hafnium zirconium germanide HfZr4Ge4 (P4_12_12, No. 92)
functional: DFT-r2SCAN
atomic volume: 19.1 A^3/atom

barium copper phosphide BaCu2P2 (I4/mmm, No. 139)
functional: DFT-r2SCAN
atomic volume: 19.2 A^3/atom